Calculated properties

a-SiO2 at a surface coverage of 4.1 OH/nm², reaction O-H* + O-InCl2* → (O)2InCl* + HCl (later ligand exchange; following O-H* + InCl3 → O-InCl2* + HCl; the grafted In is bonded to one O and one OH of the surface), 1.45 nm² cell / r2SCAN+rVV10 (remark: one patch of a glass that a learned potential made; the saddle may be that of another motion; charges from the smooth valence density) / Bader charge on the reacting O atom in the transition state: -1.48 e / Bader charge on the reacting H atom in the transition state: 0.36 e / Bader charge on the reacting In atom in the transition state: 1.88 e / Bader charge on the reacting Cl atom in the transition state: -0.30 e
amorphous HfO2 on single-layer WS2, Hf atom (bonded to 6 O at 1.93 to 2.41 Å; 2.5 Å from the defect's centre; 6.1 Å into the amorphous HfO2 from the interface) at an O vacancy (charge +2; 4.2 Å into the amorphous HfO2 from the interface) in a stack / r2SCAN ΔSCF on HSE06+D3(BJ) geometries (remark: atoms' shifts narrowly missed their lab check; one small model of the interface; the frozen core made Hf's shifts 21% too large in test molecules) / change in the same atom's Hf 4f binding energy on introducing the defect: 0.73 eV
reaction Ir(cod)(Cp)* → Ir(cyclo[CCHCHCHCH])(cod)* + H* on Ir(111) precovered with 1.2 (Cp) per nm², 1.61 nm² cell, cod: 1,5-cyclooctadiene / RPBE//rev-vdW-DF2 (remark: it binds differently on the clean surface) / change in apparent activation energy relative to the clean surface, both measured from the gas phase: 0.58 eV
interstitial O near the interface of amorphous ZrO2 on amorphous Al2O3, 3.2 Å into the amorphous ZrO2 from interface 2, bonded to 2 O at charge +2, bonded to 3 Zr at charge -2 / HSE06 (remark: one site in one model) / total spin magnetisation in charge state +1: 1 μ_B / minimum bond length at the O atom (O–O bond), charge state +1: 1.280 Å / atomic charge of O in the intrinsic atomic orbital basis, charge state +1: -0.18 e / maximum on-site spin moment from Hirshfeld partitioning, on O, charge state +1: 0.48 μ_B
sinoite (Si2N2O), Si-site Bi, in its lowest form at each charge / HSE06 (remark: the supercell may bias an open shell's anisotropy; not checked against measurements) / hydrostatic strain-induced shift in formation energy for charge state q = 0 at ΔV/V = -1.5%: 175 meV / hydrostatic strain-induced shift in formation energy for charge state q = 0 at ΔV/V = +1.5%: -194 meV / ΔE_form (-2% biaxial strain, (001) plane, q = 0): 402 meV / ΔE_form (+2% biaxial strain, (001) plane, q = 0): -554 meV / ΔE^f (q = 0, σ ∥ [100], ε = -1%): 135 meV / ΔE^f (q = 0, σ ∥ [100], ε = +1%): -147 meV
clean Ge(001)-(2×1), neutral Te atom on Ge's site, 1.28 nm² cell / rev-vdW-DF2//r2SCAN+rVV10 (remark: r2SCAN+rVV10 missed its lab check; includes a rearrangement of the surface; may include the trapping of the dopant's carrier; the dopant has lost some of that site's bonds) / ΔE(9→4) under a dimer row, negative when favorable: -0.73 eV
As vacancy with added F near the interface of Al2O3 on cation-terminated In0.5Ga0.5As(001), 7.9 Å into the In0.5Ga0.5As from interface 1, the upper cation-terminated (001) face of In0.5Ga0.5As against Al2O3 / r2SCAN (remark: one site in one model; not checked against measurements) / ΔE(passivation) with F2 molecules as the source or sink of atoms, for ε_F at midgap in In0.5Ga0.5As (negative values exothermic): -3.94 eV / HF-based passivation reaction energy with 1/2 H2 by-product (negative if exothermic), Fermi energy at mid-gap of In0.5Ga0.5As: -1.13 eV
hydroxylated m-HfO2(-111) surface (OH coverage: 2.3 nm⁻² terminal, 2.3 nm⁻² bridging), band of the Hf-O stretch of O bonded to Hf and Mo (mixed with the Mo-O stretch of O bonded to three Hf and Mo; the higher in wavenumber of 2 such; one mode per cell) at the reacting site after the step O-MoO2Cl* + H2O → O-MoO2(OH)* + HCl (earlier: MoO2Cl2 binds at O-H and loses Cl as HCl), 1.3 nm² cell / PBEsol (remark: the product may have lower forms) / mean bond distance of the stretching bonds: 2.189 Å
surface-fluorinated bixbyite In2O3(111) (F coverage: 3.4 atoms/nm²), ligand transfer F* + SiHCl(CH3)2 → Cl* + SiHF(CH3)2, which hands Cl to a top In atom (originally bonded to 3 O and 3 F), 1.78 nm² cell / RPBE//r2SCAN+rVV10 (remark: not checked against measurements; the reagent may bind far more strongly at the surface's O) / adsorption energy E_ads prior to reaction, with negative values for exothermic adsorption: 0.37 eV
4H-SiC, Si-site Ru, 4H polytype, hexagonal (h) Si site, neutral / HSE06 (partly with r2SCAN force constants) + T-matrix (remark: not checked against measurements; from a small supercell, whose images affect the defect strongly) / f_res,min from the phonon scattering phase shifts, sharp or broad resonance: 4.5 THz
amorphous InZnO_x (In/Zn = 2/1), In atom (bonded to 6 O at 2.07 to 2.38 Å) (the lower in coupling of 2 such), defect-free, quenched sample 7 / HSE06 on r2SCAN geometries (remark: such values missed their lab check, which had only other elements; a learned potential made the glass) / ¹¹⁵In NQCC (C_Q): -246 MHz
a 4-atom Pd cluster on bare CoSi2(111), ending in a Si-Co-Si trilayer, unreacted with the surface / r2SCAN+rVV10 (remark: this method missed its lab check) / E(heaped or upright) − E(flat-lying): 3.46 eV
formation of the Mn(CO)4⁺/SiH3⁻ ion pair in electron collisions with free Mn(SiH3)(CO)4 molecules / B2GP-PLYP-D3(BJ)//ωB97X-D3(BJ) (remark: not checked against measurements; a ground state's spin is unsure) / 0 K thermochemical limit for the reaction: 9.53 eV
amorphous In-Ga-Zn oxide (In:Ga:Zn = 2:1:2), In atom (bonded to 5 O; 2.59 Å from the defect) at interstitial H (charge -1; as a hydroxyl; nearest metals In at 2.6 Å, In at 2.6 Å, Zn at 2.8 Å, In at 2.9 Å and Zn at 3.1 Å) / LAK on r2SCAN geometries (remark: such values missed their lab check, which had only other elements; a learned potential made the glass; it may ionize in a larger cell; metals trap two of the electrons, and in HSE06 such forms are almost never as stable as charge +1) / ¹¹⁵In NQCC (C_Q): -240 MHz
freestanding (001)-oriented tetragonal ZrO2 (P42/nmc) thin film with a thickness of 6 cation layers, indexed on a 3.6 × 3.6 × 5.2 Å cell, with 1 HF taken up on each face per 26 Å² cell / r2SCAN+rVV10 (remark: not checked against measurements; the film left that phase as it relaxed, and what it became depends on the search; the bare film is only metastable) / ΔE_ads per HF vs. the bare slab (exothermic if negative): -2.458 eV
hydroxylated wurtzite ZnO(10-10) (OH_t 3.0 nm⁻², OH_br 3.0 nm⁻², H2O 3.0 nm⁻²), O atom (in C2H3O2; bonded to C; accepting 2 H bonds from O) of reacted acetic acid (split into C2H3O2 (on Zn) and H (on O)), coverage 0.75 per nm² / r2SCAN+rVV10 (remark: other products may be lower) / internuclear distance of the oxygen-carbon bond: 1.26 Å / shortest d(H···A) of the accepted O–H···A hydrogen bonds: 1.61 Å / Δz above the uppermost heavy atom of the adsorbate-free surface: 0.8 Å
an O vacancy near the interface of SiO2 on the polar faces of GaN, 2.5 Å into the amorphous SiO2 from interface 1, the Ga face, (0001), of GaN against SiO2 / HSE06 (remark: one site in one model; shallow levels aren't counted; the defect moves or rebonds away from this site) / q(E_F = E_VBM), GaN: 2 e / q(E_F = E_CBM), GaN: 0.00 e
Zn/Zr co-substituted wurtzite AlN with cation-site fractions of 8.33% Zn and 8.33% Zr, (0001) film at -2% biaxial strain, one quasi-random Al40Zn4Zr4N48 cell, lowest unconstrained path found for polarization reversal in 48 formula units / LDA (remark: not checked against measurements) / ferroelectric switching barrier: 94.6 meV per formula unit
Si(111), with one Cl on each top Si atom, then modified (Cl replaced by F: 2.6 per nm²), recoil ejection of F from the surface, kick along the outward normal to the F atom, which has 1 F-Si bond to the surface and lies 0.45 Å below the highest atom, 1.15 nm² cell at 0 K, one trajectory after a recoil of 6.708 eV / r2SCAN molecular dynamics / maximum restoring force on the F atom: 4.25 eV/Å / F height change z − z_0 at the peak restoring force: 0.45 Å / trajectory angle to the surface normal upon detachment of the fluorine: 0 ° / tangential kinetic energy of the fluorine atom as it breaks free of the surface: 0.00 eV / slab kinetic energy as the F atom clears the surface: 0.25 eV / max. displacement in the slab as the F gets clear: 0.52 Å
rutile TiO2, Ti-site Pt, charge -1, spin 1/2, about D2h symmetry, nucleus: O with 2 Ti at 1.87 to 1.88 Å and 1 Pt at 2.08 Å, 2.08 Å from the atom with the most spin, mean of 2 alike / HSE06 / p-orbital spin population in the atom's PAW sphere: 0.007 electrons
GaN (F-43m, cubic), cleavage along the (110) plane, cut between atomic planes 1.59 Å apart, with Ga and N outermost on both sides / r2SCAN / traction at a rigid opening displacement of 1.05 Å: 26.7 GPa / traction at a rigid opening displacement of 1.4 Å: 17.2 GPa / traction at a rigid opening displacement of 1.9 Å: 7.94 GPa / traction at a rigid opening displacement of 2.6 Å: 2.89 GPa / traction at a rigid opening displacement of 3.6 Å: 0.71 GPa
Si at the Σ27 (115)[1-10] symmetric tilt grain boundary in fcc Cu, one solute atom per 1.00 nm² / r2SCAN (remark: not checked against measurements) / E_seg^FS (substitutional site in bulk Cu → as-cleaved surface site, negative = bound): -0.25 eV
In monomer at an A step (square microfacet) on Hf(0001) / RPBE (remark: the same calculation in r2SCAN+rVV10 missed its lab check on barriers; the slab's magnetism may be an artefact) / upper-terrace diffusion barrier (hopping): 0.118 eV / step-down diffusion barrier via atomic exchange, relative to the upper-edge site: 0.673 eV / step-edge (Ehrlich–Schwoebel) barrier for interlayer exchange, descent saddle minus terrace saddle: 0.612 eV
amorphous In-Ga oxide (In:Ga = 1:5), O atom (bonded to 1 In and 2 Ga; 3.94 Å from the defect) at an O vacancy holding one H (charge +1; as H on metal; the missing O was bonded to 1 In and 2 Ga; nearest metals Ga at 1.7 Å, In at 2.1 Å, Ga at 2.3 Å, Ga at 3.2 Å and Ga at 3.4 Å) / r2SCAN (remark: not checked against measurements; a learned potential made the glass; without the cell's charged background, about 0.2 eV higher per unit of positive charge; with the core hole its sign may differ) / initial-state ΔBE(O 1s) vs. the O mean in the defect-free film: -0.23 eV / initial-state O 1s core-level binding energy shift relative to the same atom in the defect-free structure: 0.04 eV
the reaction Al(C2H5)2I* → Al(C2H5)2* + I* on Al/Cu-terminated θ-CuAl2(101) / rev-vdW-DF2 (remark: this method puts whole depositions too far uphill; a bond is so stretched that an adsorbate may be little more than its pieces) / reaction energy for separately adsorbed reactants and products: 0.09 eV
a 5-atom Ag cluster on Mo(110), with half a layer of O in threefold hollows (2×1), lowest heaped or upright form / r2SCAN+rVV10 / shortest Ag-Ag distance in the cluster: 2.65 Å / minimum distance to surface O atoms: 2.34 Å / overall charge state of the cluster from Bader charge analysis: 0.12 e / Hirshfeld-partitioned net spin moment on the supported cluster: 0.0 μ_B / binding energy of the cluster to the surface, relative to the free cluster in the same frozen geometry (positive if bound): 5.55 eV
cubic Y2O3 (Ia-3), F on O's site next to a vacancy of Y, charge -1, spin 1/2, on the Y site with 6 O at a mean 2.28 Å, about C1 symmetry, nucleus: O with 4 Y at 2.26 to 2.32 Å, 2.79 Å from the atom with the most spin / HSE06 (remark: this charge is never the stable one) / isotropic ¹⁷O hyperfine constant A_iso: -6.39 MHz / ¹⁷O dipolar hyperfine coupling T (A∥ = a_iso + 2T): -7.39 MHz / ¹⁷O nuclear quadrupole coupling e²Qq/h: -1.27 MHz / quadrupolar asymmetry parameter η_Q: 0.24 / net spin within the atom's Voronoi cell: 0.041 electrons / atomic s spin population ρ_s (PAW sphere): 0.001 electrons
Ni2Al3 (P-3m1), (10-10) surface, D513 structure, 17.3 Å slab, relaxed in the 1×1 cell, cut between atomic planes 1.16 Å apart, with Al outermost on one side and Ni and Al on the other / r2SCAN / electron work function (on the side cut with Al outermost): 4.0 eV / electron work function (on the side cut with Ni and Al outermost): 4.4 eV
amorphous GaZnO_x (Ga/Zn = 1/5), O vacancy holding one H (charge 0; as H on metal; the missing O was bonded to 2 Ga and 1 Zn; nearest metals Ga at 1.7 Å, Zn at 2.0 Å, Ga at 2.9 Å, Zn at 3.0 Å and Zn at 3.3 Å) / LAK on r2SCAN geometries (remark: not checked against measurements; a learned potential made the glass; it may ionize in a larger cell; this form is never the stable one in HSE06) / rms width of the whole ESR spectrum from In, Ga and H hyperfine coupling: 1.5 mT / overall ESR hyperfine broadening from In, Ga and H nuclei (standard deviation σ, single dominant nucleus excluded): 1.2 mT / spin participation ratio (as a fraction of a cell of about 150 atoms): 0.040
reaction Ni(EtCp)2* → Ni(cyclo[C(CHCH3)CHCHCHCH])(EtCp)* + H* on Ni/Si-terminated NiSi(111) precovered with 3.9 I per nm², 1.54 nm² cell / optB88-vdW//rev-vdW-DF2 (remark: the same calculation in rev-vdW-DF2 missed its lab check on clean surfaces' barriers; the layer rearranges into a higher form than its reference, and a lower one may exist; any barrier to entering the layer is left out) / transition-state energy relative to the gas-phase reactant: -0.98 eV
thermal ALD of TiSi films on a (210)-oriented, Si-terminated TiSi substrate (b < c < a) by successive exposures to Ti(C6H6)2 and Si2H6, doses: 10 Pa for 2 s then 100 Pa for 10 s, with 5 s purges / a mean-field microkinetic model on rev-vdW-DF2 (worse than guessing on published processes) (remark: this model missed its lab check; the model has no sink for the precursor's carbon, so any that stays limits growth; no growth of TiSi, with solid C favoured; that may be false, as this functional puts deposition too far uphill; not yet steady) / net Si atom uptake per ALD cycle at 400 °C: 0.00 atoms/nm² / net Ti atom uptake per ALD cycle at 400 °C: 0.00 atoms/nm²
the aqueous half-reaction [TiF2(OH)2(H2O)2] + H⁺ + e⁻ ⇌ [TiF2(OH)(H2O)3] / r2SCAN-D4/SMD//B3LYP-D4 with 12 explicit outer waters (remark: the method's mean absolute error on like measurements is 0.30 V) / standard reduction potential E° versus the standard hydrogen electrode: -0.65 V